## HfTi₃O₈ [Immm], F_O (site 2 of 3), 1 out of 32
r2SCAN results
remark: doubtful
ΔE_sub: -0.54 eV

## Hf₂NbTe₆, neutral Vac_Te (next to 1 Hf and 2 Nb) in a sheet, supercell size: 27 atoms, reference: pure elements
LDA results
remark: doubtful: it includes the strain energy of another functional's geometry
energy of formation: 1.73 eV

## Mg₂Pb₂Se₃Te [P1]
HSE06 results
a: 4.167 Å
lattice constant b: 7.233 Å
lattice parameter c: 7.564 Å
density: 6.386 g cm⁻³
mean nearest-neighbour distance: 2.793 Å
shortest interatomic distance: 2.655 Å

## Zn₂GeTe₄ [I4̄2m], (101) face, slab thickness = 21.3 Å
r2SCAN results
γ_surf: 0.27 J/m²

## Co₆AgIrAl₈ [Pm3̄m]
r²SCAN-L results
remark: doubtful
largest on-site spin moment: 0.515 μ_B

## FeAl₃Si₂ [I4cm], Co_Fe, 1 out of 4
optB88-vdW results
density of electronic states g(E) within roughly 0.4 eV on either side of the Fermi level: 0.242 states/eV per atom

## Ag₂CdSiSe₄ [I4̄2m], Hg_Ag, 1 out of 8
HSE06 results
calculated largest gap near EF: 1.023 eV
calculated energy gap between occupied and unoccupied states: 0.000 eV

## Fe₃Pt₄Ni₂ [C2/m]
optB88-vdW results
density of electronic states g(E) within roughly 0.4 eV on either side of the Fermi level: 0.938 states/eV per atom
spin polarization ratio near the Fermi energy: -38.16 %
largest on-site spin moment: 3.084 μ_B

## Ag₃O₄, (010) surface slab, thickness: approx. 9 Å
PBEsol results
density of electronic states g(E) within roughly 0.2 eV on either side of the Fermi level: 0.605 states/eV per atom

## BaV₂CoO₈ [P3̄], (112̄0) face, slab thickness = 7.7 Å
HSE06 results
magnetic moment per atom: 0.19 μB per atom

## Ta₃Nb₅Si₆ [Amm2]
SevenNet-l3i5 (machine-learned potential) results
shear modulus (VRH average): 35.81 GPa
VRH Young's modulus: 100.7 GPa
highest Gamma-point phonon wavenumber of the calculated cell: 370.0 cm-1
enthalpy of mixing ΔH_mix from the I4/mmm end members Nb₄Si₃ and Ta₄Si₃: -1.839 meV/atom
Hill-averaged Poisson ratio: 0.407
aggregate compressional wave velocity VP: 5.135 km s⁻¹

## Au₅Cu₇ [C2/m], neutral Oᵢ, supercell size: 36 atoms
PBEsol results
density of electronic states g(E) within roughly 0.4 eV on either side of the Fermi level: 0.290 states/eV per atom